Simulation summary

| crystal | system | method | remark | shortest bond length Ru-Ru [Å] | longest bond length Ru-Ru [Å] | bond length Ru-P (to the adsorbate) [Å] |
|---|---|---|---|---|---|---|
| Ru(0001), with a quarter layer of O in hcp hollows (2×2) | surface Ru atom (bonded to 9 Ru, and to P of the adsorbate; 1.2 Å below the adsorbate-free surface's top heavy atom; one of 2 alike) beside reacted PCl3 (split into ClP (on O and Ru) and 2 × Cl (on Ru)), coverage 0.99 per nm² | r2SCAN+rVV10 | other products may be lower | 2.60 | 2.77 | 2.29 |